DFT results

- reaction Ru(cyclo[CH2CHCHCHCHCH])(cymene)* → Ru(cymene)* + cyclo[CH2CHCHCHCHCH]* on Ru(10-11), cymene: p-cymene: r²SCAN+rVV10//rev-vdW-DF2 (remark: the same calculation in rev-vdW-DF2 missed its lab check; the barrier may be too low, as DFT didn't follow the whole path; the barrier may be far too high, as the path may not begin at the reactant's lowest pose) activation barrier from the adsorbed reactant 0.98 eV
- *AlCl$_2$ → *AlCl + *Cl over Mo(110): r²SCAN+rVV10//rev-vdW-DF2 (remark: the same calculation in rev-vdW-DF2 missed its lab check) activation barrier from the adsorbed reactant 0.04 eV
- the reaction BH3* → BH2* + H* on Rh(111) precovered with 1.3 acac per nm², 1.57 nm² cell, acac: acetylacetonate: optB88-vdW//rev-vdW-DF2 (remark: the same calculation in rev-vdW-DF2 missed its lab check on clean surfaces' barriers) activation barrier from the adsorbed reactant 0.07 eV